Computed values

We ran HSE on hexagonal Y3CoAlS7(11-20) surface (No. 173) (terminated by Y over YS, from the bulk band edges) and found that its surface IP is 5.02 eV.